compound	symmetry	system	theory	remark	result
YSc4Al3N8	R3m, No. 160	-	mBEEF	doubtful: it includes the strain energy of another functional's geometry	formation energy -1.7 eV per atom
LiSrBi	Pnma, No. 62	Ca replacing Sr, on 1 of 8 sublattice sites	BEEF-vdW	-	calculated max. energy gap near E_F 0.628 eV; calculated HOMO-LUMO gap 0.628 eV
HfZr2Sc3CoBi2	Amm2	-	PBEsol	-	atomic volume 21 Å^3/atom
Ba2Rh3IrSn4	P-4m2	Cd substituting for Sn (site 2 of 3), 1 in 16	HSE06	-	average DOS within approximately ±0.4 eV of the Fermi level 0.453 states/eV per atom
Sc4RuCo	I422, No. 97	(100) slab, d_slab = 6.3 Å	r2SCAN+rVV10	-	γ_surf 1.4 J/m2
chalcopyrite cadmium silicon arsenide	-	Te replacing Cd, on 1 of 8 sublattice sites	HSE06	doubtful: it includes the strain energy of another functional's geometry	substitutional energy 2.4 eV
YNiCuZn	R3m, No. 160	neutral Ni on the Y site, 32-atom simulation cell, with respect to the elemental phases	PBEsol	-	formation enthalpy 3.0 eV
GaAl3P2As2	P3m1, No. 156	(11-20) slab, d_slab = 9.8 Å	r2SCAN+rVV10	-	conduction band minimum below the vacuum level 3.8 eV
BaSrPtO3	C2/m	-	AM05	doubtful: it includes the strain energy of another functional's geometry	formation energy -2.1 eV per atom
HfPd4Zn5	P4/mmm, No. 123	(110) slab, d_slab = 8.7 Å	WC	-	average DOS within approximately ±0.2 eV of the Fermi level 0.494 states/eV per atom
BaPtSi3	I4mm, No. 107	neutral Pt vacancy, 25-atom simulation cell, with respect to the elemental phases	MS-PBEl	doubtful: it includes the strain energy of another functional's geometry	formation enthalpy 3.3 eV
PdHg	P213, No. 198	-	r2SCAN+D3(BJ)-ATM+SOC	-	average DOS within approximately ±0.2 eV of the Fermi level 0.385 states/eV per atom